Calculated properties

Task: estimate the r2SCAN+rVV10 result for the (102) surface plane of magnesium cadmium zinc selenide (Mg2CdZnSe4) in I-42m, tetragonal.
Answer: specific surface energy 0.57 J m⁻²

Task: estimate the r2SCAN+rVV10 result for the (100) surface plane of LaCu2In2 intermetallic in P4/nmm, tetragonal.
Answer: specific surface energy 1.30 J m⁻²

Task: estimate the r²SCAN result for the (100) surface plane of yttrium platinum antimonide (YPtSb) in F-43m, cubic.
Answer: specific surface energy 1.20 J m⁻²

Q: What does r²SCAN give for a cubic Laves phase MgZn2(331) slab?
A: The specific surface energy is 1.07 J m⁻².

Q: What does r²SCAN give for an YBC(11-1) slab in C2/m, monoclinic?
A: The specific surface energy is 1.00 J m⁻².

Task: estimate the r²SCAN result for the (2-1-13) surface of AgAsO3 in R-3.
Answer: specific surface energy 0.55 J m⁻²

Q: What does r2SCAN+rVV10 give for an InSbS(001) slab in Pnma, orthorhombic?
A: The specific surface energy is 0.18 J m⁻².

Task: estimate the r²SCAN result for the (103) surface plane of zinc indium aluminum telluride (ZnInAlTe4) in I-4, tetragonal.
Answer: specific surface energy 0.42 J m⁻²

Task: estimate the r²SCAN result for a Na3Sr2SbO6(10-1) slab in C2/m, monoclinic.
Answer: specific surface energy 0.68 J m⁻²

Q: What does r²SCAN give for a CsAs3O8(10-11) slab in P-3, trigonal?
A: The specific surface energy is 0.46 J m⁻².

Q: What does r²SCAN give for the (131) surface plane of yttrium cobalt oxide (Y3CoO6) in Cmc21, orthorhombic (remark: may be polar)?
A: The specific surface energy is 1.18 J m⁻².

Task: estimate the r²SCAN result for the (310) surface of Fe13Ge3 in Pm-3m.
Answer: specific surface energy 2.03 J m⁻²

Q: What does r²SCAN give for the (10-11) surface plane of barium silver arsenide (BaAgAs) in P63/mmc, hexagonal?
A: The specific surface energy is 0.70 J m⁻².

Task: estimate the r²SCAN result for the (131) surface plane of strontium silver silicide (SrAg4Si2) in Cmmm, orthorhombic.
Answer: specific surface energy 0.85 J m⁻²

Q: What does r²SCAN give for the (102) surface of AgZn2AlO4 in I-42m?
A: The specific surface energy is 1.24 J m⁻².

Q: What does r2SCAN+rVV10 give for the (001) surface plane of rubidium copper oxide (RbCuO) in I4/mmm, tetragonal?
A: The specific surface energy is 0.40 J m⁻².

Task: estimate the r²SCAN result for the (211) surface of Zr3Zn2O in P4132.
Answer: specific surface energy 1.75 J m⁻²

Q: What does r²SCAN give for a Ca2Si2As3P(11-1) slab in C2, monoclinic?
A: The specific surface energy is 0.63 J m⁻².

Q: What does r²SCAN give for the (10-1) surface of RbNa2NbO4 in P21/m (remark: perhaps lowered by a distortion)?
A: The specific surface energy is 0.34 J m⁻².

Task: estimate the r2SCAN+rVV10 result for the (102) surface of Cs2WO4 in Pnma.
Answer: specific surface energy 0.32 J m⁻²

Task: estimate the r²SCAN result for the (11-1) surface of ruarsite (RuAsS) in P21/c (remark: may be polar).
Answer: specific surface energy 1.42 J m⁻²

Q: What does r2SCAN+rVV10 give for an AgCuHgSiS4(100) slab in I-4, tetragonal?
A: The specific surface energy is 0.60 J m⁻².

Q: What does r²SCAN give for the (110) surface plane of erbium nickel rhodium boride (ErNiRh2B) in P4/mmm, tetragonal (no spin)?
A: The specific surface energy is 2.34 J m⁻².

Q: What does r²SCAN give for a NaScGe2O6 pyroxene(22-1) slab?
A: The specific surface energy is 1.04 J m⁻².

Q: What does r2SCAN+rVV10 give for a Si2BP(114) slab in I-42d, tetragonal (remark: may be polar)?
A: The specific surface energy is 1.94 J m⁻².

Task: estimate the r²SCAN result for a MgCdGe2P4(211) slab in I-4, tetragonal.
Answer: specific surface energy 0.86 J m⁻²

Q: What does r²SCAN give for the (0001) surface plane of magnesium aluminum boride (Mg2Al3B10) in P6/mmm, hexagonal?
A: The specific surface energy is 1.87 J m⁻².

Q: What does r²SCAN give for the (01-18) surface plane of Fe3Co2 intermetallic in R-3m, rhombohedral?
A: The specific surface energy is 2.74 J m⁻².

Q: What does r²SCAN give for the (110) surface plane of Fe3Ni intermetallic in Cmmm, orthorhombic?
A: The specific surface energy is 2.54 J m⁻².

Task: estimate the r²SCAN result for the (010) surface plane of AgZn6Ga6 intermetallic in Immm, orthorhombic.
Answer: specific surface energy 0.37 J m⁻²

Q: What does r²SCAN give for the (111) surface plane of barium praseodymium osmium oxide (Ba2PrOsO6) in C2/m, monoclinic?
A: The specific surface energy is 1.15 J m⁻².

Task: estimate the r2SCAN+rVV10 result for the (11-1) surface of FeAsS in P21/c (no spin).
Answer: specific surface energy 1.80 J m⁻²